Simulation summary

| formula | system | functional | mag. moment on the SiH3 (atomic spheres, 53.9 fs) [μB] | mag. moment on the SiH3 (atomic spheres, 62.84 fs) [μB] | mag. moment on the SiH3 (atomic spheres, 71.94 fs) [μB] | mag. moment on the SiH3 (atomic spheres, 82.04 fs) [μB] | mag. moment on the SiH3 (atomic spheres, 92.64 fs) [μB] | mag. moment on the SiH3 (atomic spheres, 104.45 fs) [μB] |
|---|---|---|---|---|---|---|---|---|
| H-saturated Si(110) (one H per surface Si) after addition of 9.6 H/nm² | recoil ejection of SiH3 from the surface, T = 0 K, supercell area 1.25 nm², one trajectory following a 8.292 eV outward normal recoil of the whole SiH3 species, with its Si atom 2.44 Å deeper than the topmost atom and 1 Si–Si bond to the surface | r²SCAN molecular dynamics | 0.00 | 0.00 | 0.00 | 0.00 | 0.20 | 0.23 |